compound & space group & system & theory & remark & result \\
\hline
H transfer from adsorbed SiHBr to the Mo/Si-terminated tetragonal MoSi$_{2}$(110) surface to give SiBr* and H* & - & - & rev-vdW-DF2 & not checked against measurements & reaction energy (each species adsorbed separately) -0.04 eV \\
amorphous oxide of In and Zn in the atomic ratio 1:2 & - & Zn atom (bonded to 4 O at 1.99 to 2.04 Å) (the lower in coupling of 2 such), defect-free, quenched sample 5 & LAK on r²SCAN geometries & such values missed their lab check; a learned potential made the glass; the sign means little, as η is near 1 & quadrupole coupling C_Q of ⁶⁷Zn -16.7 MHz \\
hexagonal GaN & - & Ag$_{\mathrm{Ga}}$, charge 0, spin 1, about Cs symmetry, nucleus: Ga with 4 N at 1.94 to 1.95 Å, 1.94 Å from the atom with the most spin, mean of 2 alike, the higher in axial coupling's size of 2 such & HSE06 & the isotropic part lacks core polarization & principal ⁶⁹Ga hyperfine value (smallest in size) -28.1 MHz; principal ⁶⁹Ga hyperfine value (middle in size) -30.5 MHz; principal ⁶⁹Ga hyperfine value (largest in size) -31.3 MHz \\
fluorinated α-Al2O3(0001), with 10.2 F per nm² & - & ligand transfer F* + Ga(NMe2)3 → NMe2* + GaF(NMe2)2, which hands NMe2 to a top Al atom (originally bonded to 2 O and 2 F), 1.37 nm² cell & RPBE//r²SCAN+rVV10 & not checked against measurements; the starting site has a lower form & adsorption energy before reaction (negative if bound) -0.13 eV; reaction energy (from the separated reactants to the separated products) 0.17 eV; reaction energy (from the separated reactants to the adsorbed products, before desorption) -0.21 eV; desorption energy of the gaseous product 0.38 eV \\
HfZrO4 & Pc & Ta on Hf's site next to Y on Zr's site, polar orthorhombic phase, Hf and Zr in alternate (001) planes, charge -1, spin 1/2, about C1 symmetry, nucleus: Y with 7 O at 2.19 to 2.37 Å, part of the defect, 3.71 Å from the atom with the most spin & r²SCAN on HSE06 geometries & hardly checked against measurements for such a metal; the isotropic part lacks core polarization & isotropic ⁸⁹Y hyperfine coupling a 0.01 MHz; axial ⁸⁹Y hyperfine coupling b (A∥ = a + 2b) -0.09 MHz \\
AlAs (F-43m) with C on 6.25% of the As sites (1.4×10²¹ cm⁻³) & - & periodic array of neutral dopants, at the undoped r2SCAN lattice, no spin-orbit coupling & HSE06 on r²SCAN geometries & not checked against measurements & Fermi level below the valence band edge 0.209 eV; Fermi level below the conduction band edge 2.164 eV \\
bare Al(111) & - & C atom (in CO; bonded to O, and to Al of the surface) of the adsorbed product of the step Co(C5H5)(CO)* → Co(C5H5)* + CO* (earlier: CoCp(CO)2 dissociates at its bond to CO), coverage 0.91 per nm² & r²SCAN+rVV10 & the product may have lower forms & bond length C-O 1.14 Å; bond length C-Al (to the surface) 2.00 Å; height above the adsorbate-free surface's top heavy atom 2.0 Å \\
α-cristobalite SiO$_{2}$(101) surface with 4.9 single silanol groups per nm² & - & band of the antisymmetric N-C stretch of CH3 bonded to N (mixed with the rock of CH3 bonded to N; the 2nd highest in wavenumber of 3 such; one mode per cell) at the reacting site after the step Hf-O-H* + SiH(NMe2)3 → Hf-O-SiH(NMe2)2* + HNMe2 (earlier: HfCl4 binds at O-H and loses Cl as HCl, then H2O replaces the grafted group's Cl with OH, releasing HCl (three times)), 1.6 nm² cell & PBEsol & such values missed their lab check in r2SCAN+rVV10; the product may have lower forms & harmonic wavenumber 1134 cm-1 \\
baddeleyite (ZrO$_{2}$) & - & Ga$_{\mathrm{Zr}}$–C$_{\mathrm{O}}$ pair, charge +3, on the O site with 3 Zr at 2.05 to 2.16 Å & r2SCAN & such values missed their lab check & initial-state O 1s binding-energy shift from the perfect crystal (one atom 1.9 Å from the defect's centre, the lower in value of 2 sorts there) 2.69 eV; initial-state O 1s binding-energy shift from the perfect crystal (one atom 1.9 Å from the defect's centre, the higher in value of 2 sorts there) 2.79 eV; initial-state O 1s binding-energy shift from the perfect crystal (one atom 2.1 Å from the defect's centre) 0.88 eV; initial-state O 1s binding-energy shift from the perfect crystal (one atom 2.4 Å from the defect's centre) 0.60 eV; initial-state O 1s binding-energy shift from the perfect crystal (one atom 2.8 Å from the defect's centre) 0.60 eV; initial-state O 1s binding-energy shift from the perfect crystal (one atom 2.9 Å from the defect's centre) 0.52 eV \\
amorphous oxide of In and Zn in the atomic ratio 5:1 & - & O atom (of a hydroxyl; neighbours In at 2.18 Å (which has 4 O), In at 2.32 Å (6 O), In at 2.32 Å (6 O); H at 0.979 Å; 0.98 Å from the defect) at interstitial H (charge -1; as a hydroxyl; nearest metals In at 2.4 Å, In at 2.7 Å, In at 2.8 Å, In at 2.8 Å and Zn at 3.2 Å) & HSE06 on r²SCAN geometries & such values missed their lab check; a learned potential made the glass; it may ionize in a larger cell; metals trap two of the electrons, and in HSE06 such forms are almost never as stable as charge +1; includes a lasting rearrangement of the glass & quadrupole coupling C_Q of ¹⁷O -5.64 MHz; field-gradient asymmetry η 0.31 \\
Zr on Al's site near the interface of amorphous ZrO2 on amorphous Al2O3 & - & 1.0 Å into the amorphous Al2O3 from interface 1, at a site bonded to 5 O & r2SCAN & one site in one model; a metastable level in HSE06; the glass itself may hold the carrier; the same calculation in HSE06 missed its lab check & transition level above valence band of amorphous ZrO2 (+1/0) 3.92 eV \\
2H-MoS$_{2}$ & P6$_{3}$/mmc & v$_{\mathrm{S}}$–Re$_{\mathrm{Mo}}$ pair, 2H polytype, at the measured lattice, charge +1, atom: S with 1 Re at 2.37 Å and 2 Mo at 2.40 to 2.41 Å, 2.4 Å from the defect & r²SCAN ΔSCF & such values missed their lab check, which had only other elements; less sure, as charge may have moved towards the hole & core-level S 2p binding-energy shift (relative to the perfect crystal) 0.66 eV; final-state (screening) part of the S 2p shift (relative to the perfect crystal) -0.05 eV \\
a shorted capacitor of tetragonal (P4mm) PbZr0.5Ti0.5O3 (001) between Rh(001) electrodes & - & 16 cation planes thick, ending in (Zr,Ti)O2 below and PbO above, ordered alloy, fcc Rh strained to fit the film, single domain, polarized toward the top interface & r²SCAN+rVV10 & not checked against measurements; the electrode is strained by up to 6.0% & out-of-plane polarization in the film's middle as a share of the bulk's 98 % \\
C replacing O, plus added F, near the interface of an amorphous HfO$_{2}$ layer on amorphous In$_{2}$O$_{3}$ & - & 6.4 Å into the amorphous In2O3 from interface 1 & HISS & one site in one model; includes a wider rearrangement of the stack; an unsure charge correction; its depth differs with its charge; not checked against measurements & binding energy (positive if bound) relative to a free F atom (charge +5 before and after) 6.63 eV \\
amorphous oxide of In and Ga in the atomic ratio 2:1 & - & O atom (neighbours Ga at 1.92 Å (which has 4 O), Ga at 1.93 Å (6 O), In at 2.23 Å (4 O), In at 2.62 Å (7 O); 2.34 Å from the defect) at an O vacancy (charge 0; the missing O was bonded to 2 In and 1 Ga; nearest metals In at 1.5 Å, In at 1.8 Å, Ga at 1.9 Å, Ga at 3.5 Å and In at 3.6 Å), 1 eV broadening, energy scale calibrated to ZnO's measured peak & r²SCAN with half a core hole & such values missed their lab check; a learned potential made the glass & onset of the O K-edge absorption (where the cross-section reaches 0.25 Mb) 531.62 eV; centroid of the O K-edge absorption (over 528 to 548 eV) 538.85 eV; peak energy of the O K-edge absorption (1st of 3 peaks) 534.2 eV; peak energy of the O K-edge absorption (2nd of 3 peaks) 538.7 eV; peak energy of the O K-edge absorption (3rd of 3 peaks) 544.3 eV \\
rutile SnO2 & P42/mnm & Rh on Sn's site, net spin 1 μB at charge 0 and 0 μB at charge -1 & DD-r²SCAN & such values missed their lab check & relaxation energy (charge 0, from the geometry of charge -1) 0.72 eV; Huang Rhys factor (charge 0, from the geometry of charge -1) 11; effective phonon energy (charge 0, along the 0/-1 configuration coordinate) 61 meV; relaxation energy (charge -1, from the geometry of charge 0) 0.73 eV; Huang Rhys factor (charge -1, from the geometry of charge 0) 11; effective phonon energy (charge -1, along the 0/-1 configuration coordinate) 62 meV \\